NiPd₂Cu₃ in #2 by r²SCAN → total magnetic moment per atom 0.00 μB/atom